PBE run on monoclinic Zr₂As₃PS₁₂ (Pm), under +1.5% shear between [001] and [010] finished: hole effective mass mh* harmonically averaged over directions = 0.903 m_e, ΔE vs. the undeformed cell = 0.108 meV atom⁻¹, σ_shear = 0.083 GPa
SCAN run on GeSi3O8 (C2/m), +1% biaxial strain in the (001) plane finished: hole effective mass mh* harmonically averaged over directions = 1.276 m_e
optB88-vdW run on rhombohedral Ag₂TaNbO₆ (R3) finished: hole effective mass mh* harmonically averaged over directions = 1.868 m_e
r2SCAN run on rhombohedral SnGeSeTe (R3m), under +2.25% shear between [0001] and [11̄00] finished: hole effective mass mh* harmonically averaged over directions = 0.107 m_e
rev-vdW-DF2 run on orthorhombic HfZrSi₂O₈ (Amm2), under 3 GPa finished: hole effective mass mh* harmonically averaged over directions = 1.273 m_e
PBEsol run on KY2CuS4 (Cmcm), -0.5% biaxial strain in the (001) plane finished: hole effective mass mh* harmonically averaged over directions = 0.639 m_e, ΔE vs. the undeformed cell = 0.414 meV atom⁻¹, average in-plane stress (σxx + σyy)/2 (tensile > 0) = -0.608 GPa
WC run on trigonal CdBe₅Se₆ (P3m1) finished: hole effective mass mh* harmonically averaged over directions = 0.517 m_e
rSCAN run on Be3MgO4 (Pm) (remark: doubtful) finished: hole effective mass mh* harmonically averaged over directions = 1.774 m_e